transition-state theory on r²SCAN+rVV10 gives the reaction [C5H7O2]* + HfCl4 → Cl* + [C5H7O2]HfCl3* at a full inhibitor layer of acetylacetone (enol) (bound by Hacac + OH* → C5H7O2* + H2O; 3.3 per nm²) on amorphous HfO2 with 6.7×10¹⁴ OH/cm² (10 Pa gas pressure, 1.19 nm² cell) (remark: not checked against measurements; from a constrained structure, not a true saddle; in the adsorbed product the ligand only bridges to the surface; one patch of a glass that a learned potential made; the product can fall back, so it assumes a further step that takes 1 s; the top may be a constrained point on the way into the layer; with estimated vibrations) a log10 of the net rate per site in s⁻¹, ignoring competing reactions (150 °C) of 4.1, a log10 of the net rate per site in s⁻¹, ignoring competing reactions (250 °C) of 3.3 and a log10 of the net rate per site in s⁻¹, ignoring competing reactions (350 °C) of 0.7.